Computed values

1. AgPbTeF (P4/nmm, tetragonal), external pressure of 1.5 GPa: rev-vdW-DF2 computed band gap 0.92 eV
2. ordered Cd<sub>0.4</sub>Hg<sub>0.6</sub>Te (R3m, rhombohedral), biaxial ε<sub>∥</sub> = -2%, (0001) plane: HISS computed band gap 0.77 eV
3. SmYO<sub>2</sub>Br<sub>2</sub> (Imma, orthorhombic): HSE06 (remark: doubtful: it relaxed to a cell whose proportions differ from the given one's by over 8%) computed band gap 3.46 eV
4. AlBiSe (P2<sub>1</sub>/m, monoclinic), -1.2% axial strain in the [010] direction: HSE06+D3(BJ) computed band gap 0.56 eV
5. WRu<sub>3</sub>Al<sub>2</sub> (P4/mmm, tetragonal), biaxial ε<sub>∥</sub> = +2%, (100) plane: HSE06 computed band gap 0.00 eV
6. ordered Sn<sub>0.4</sub>Ge<sub>0.6</sub>S<sub>0.4</sub>Se<sub>0.6</sub> (R3m, rhombohedral), -0.75% axial strain in the [0001] direction: HSE06 computed band gap 0.29 eV
7. NaRhTe<sub>2</sub> (R3m, rhombohedral): r²SCAN computed band gap 0.37 eV
8. V2Sn (I4/mmm), +2% biaxial strain in the (100) plane: HSE06 computed band gap 0.00 eV
9. InAgZn (P-6m2, hexagonal): PBEsol computed band gap 0.00 eV
10. HfPt<sub>2</sub>Au (P4/mmm, tetragonal), fixed HfPt<sub>2</sub>Ni cell: LDA computed band gap 0.00 eV
11. Zr3IrRhNiAl3 (P-6): TPSS computed band gap 0.00 eV
12. rock-salt yttrium nitride, under +3.6% shear between [001] and [110]: M08-HX computed band gap 3.31 eV; vs experimental value: unstrained YN (Fm-3m): band gap 1.5 eV
13. InAl<sub>5</sub>As<sub>3</sub>P<sub>3</sub> (P3m1, trigonal), biaxial ε<sub>∥</sub> = -3%, (0001) plane: WC computed band gap 0.15 eV
14. TaVN (P-3m1), on the lattice of TaNbN: HSE06 computed band gap 0.00 eV
15. rubidium hydrosulfide (P2<sub>1</sub>/m, monoclinic), biaxial ε<sub>∥</sub> = +1.5%, (010) plane: HSE06 computed band gap 4.19 eV
16. Ge3N4 (I-43d): HSE06 computed band gap 3.44 eV
17. MgAl2O4 (R3m): r²SCAN computed band gap 5.49 eV
18. CsHO (Cmc2<sub>1</sub>, orthorhombic), biaxial ε<sub>∥</sub> = -1.5%, (001) plane: r2SCAN+D3(BJ) computed band gap 4.50 eV
19. AgIrS<sub>2</sub> (R-3m, rhombohedral): HSE06 computed band gap 1.87 eV
20. chalcopyrite CuBSe<sub>2</sub>, biaxial ε<sub>∥</sub> = +1%, (001) plane: HSE06 computed band gap 2.35 eV
21. GaAl4N2P3 (I-4m2), -1.2% biaxial strain in the (001) plane: HLE17 computed band gap 0.46 eV
22. ordered CuAlS<sub>1.5</sub>Te<sub>0.5</sub> (C2, monoclinic), biaxial ε<sub>∥</sub> = +1.5%, (100) plane: DSH computed band gap 2.88 eV
23. Rb<sub>3</sub>Tl<sub>2</sub>InO<sub>6</sub> (C2/m, monoclinic), fixed Cs<sub>3</sub>Tl<sub>2</sub>InO<sub>6</sub> cell: HSE06 computed band gap 1.97 eV
24. Ca<sub>2</sub>Au<sub>3</sub>Ga (Pmm2, orthorhombic), fixed Ba<sub>2</sub>Au<sub>3</sub>Ga cell: HSE06 computed band gap 0.00 eV